At the DFT-r2SCAN level, Fe(i) in ordered Mg0.125Zn0.875Se (F-43m) (atomically ordered alloy) (remark: a lower state may be missing) shows a Fe site-projected magnetic moment inside the PAW augmentation sphere, defect charge +1 of 2.84 Bohr magnetons and a Fe site-projected magnetic moment inside the PAW augmentation sphere, defect charge 0 of 2.33 Bohr magnetons.